First-principles data

Calculations on Fe4Co2B3 (space group I4/mcm) with DFT (r2SCAN) yield a magnetic moment of 1.35 Bohr magnetons per atom.
With DFT (r2SCAN), we obtain for Ga₃CuNi₂Lu₃ (space group #189) (no spin) a heat of formation of -0.61 eV/atom.
Calculations on CsPd3Tl2Pb3 (space group P3m1) with DFT (r2SCAN) yield a cell volume per atom of 30.1 A^3/atom.
Calculations on UAs (space group R-3m) with DFT (r2SCAN) yield a reaction exothermicity with solid iron of 0.00 eV/atom and a first-stage gravimetric Fe uptake capacity of 0.0 %.
Calculations on PbRbF₃ (space group #140) with HSEsol yield a magnetic moment of 0.00 Bohr magnetons per atom.
With DFT (r2SCAN), we obtain for InRhMn₂ (space group #139) a heat of formation of -0.26 eV/atom.
Calculations on B₂O₃ (space group #1) with r2SCAN0 yield a heat of formation of -2.58 eV/atom. Experimentally, B2O3 (phase not stated) has a formation enthalpy of -1272.8 kJ/mol (298 K).
Calculations on V₂GdB₆ (space group #71) with DFT (PBE) yield a largest atomic magnetic moment of 6.89 μB, a saturation magnetization of 0.89 T, a modulus of the electron spin polarization P(EF) of 25 % and an energy of the lowest non-ferromagnetic order relative to the ferromagnetic state of 3 meV per magnetic atom.